Simulation summary

compound; space group; theory; DOS near EF (about ±0.2 eV) [states/eV per atom]; spin polarization near the Fermi level [%]; maximum local spin moment [μ_B]
NbCrO₄; I4̄m2, tetragonal; GGA-PBEsol; 0.140; 70.09; 2.712